We ran RPBE//rev-vdW-DF2 on the bond scission step SiH2I2* → SiHI2* + H* on the Co/Si-terminated (100) facet of CoSi decorated with Co adatoms at 20.5 nm⁻² (1.17 nm² cell) (remark: the saddle is mainly another motion than the bond's breaking; it binds differently on the clean surface; the clean surface's value is doubtful; further bonds break past the saddle) and found that its TS energy shift, covered minus clean surface, gas-referenced is 0.68 eV. When the reaction NiCp(NO)* → Ni(Cp)* + NO* on Si-terminated NiSi2(111) precovered with 7.8 Cl per nm² (1.15 nm² cell) is calculated with rev-vdW-DF2 (remark: this method missed its lab check on clean surfaces' barriers; the surface itself rearranges; the layer rearranges into a higher form than its reference, and a lower one may exist; only an estimate, as no saddle converged; it binds differently on the clean surface), the TS energy shift, covered minus clean surface, gas-referenced is 1.80 eV. We ran optB88-vdW//rev-vdW-DF2 on the reaction Ru(tmm)(CO)3* → Ru(tmm)(CO)2* + CO* on Ru(10-15) precovered with 8.9 NH per nm² (1.69 nm² cell, tmm: trimethylenemethane) (remark: the same calculation in rev-vdW-DF2 missed its lab check on clean surfaces' barriers; the clean surface's value is doubtful) and found that its TS energy shift, covered minus clean surface, gas-referenced is 2.77 eV. When CH3CH2I* → CH2CH2I* + H* on Mo(110) already carrying 5.3 × 10¹⁴ Br adatoms/cm² (1.12 nm² cell) is calculated with r²SCAN+rVV10//rev-vdW-DF2 (remark: the same calculation in rev-vdW-DF2 missed its lab check on clean surfaces' barriers; the layer rearranges into a higher form than its reference, and a lower one may exist; the clean surface's value is doubtful; the saddle is mainly another motion than the bond's breaking; further bonds break past the saddle), the TS energy shift, covered minus clean surface, gas-referenced is 0.92 eV.